Simulation summary

hexagonal Ti2TaN3 (P6_3mc) / PBEsol / elastic constant C33 351.8 GPa / elastic constant C44 24.84 GPa / Poisson's ratio (Hill average) 0.411 / longitudinal speed of sound in a polycrystal 6.256 km/s / transverse speed of sound in a polycrystal 2.434 km/s / elastic Debye temperature 357.3 K
trigonal Mg3Cd3Se5Te (P3m1) / PBEsol / computed band gap 0.8 eV
hexagonal Ga3Fe2Ti3 (P-62m) / PBEsol / elastic constant C33 249.7 GPa / elastic constant C44 87.63 GPa / Poisson's ratio (Hill average) 0.273 / longitudinal speed of sound in a polycrystal 6.154 km/s / transverse speed of sound in a polycrystal 3.442 km/s / elastic Debye temperature 473.7 K
tetragonal TiNaSe2 (I-4m2) / LDA+SOC / net moment 0.2 μB per atom